1. orthorhombic La2InGe in Amm2, (010) slab, 6.9 Å thick layer: GGA-PBEsol (remark: doubtful: the cell's symmetry or starting geometry may have kept it from a lower structure) density of states N(E) averaged over approximately E_F ± 0.2 eV 1.427 states/eV per atom
2. orthorhombic Pd5CuGa6 in Cmmm, (010) slab, 6.5 Å thick layer: r²SCAN (remark: doubtful) density of states N(E) averaged over approximately E_F ± 0.2 eV 0.406 states/eV per atom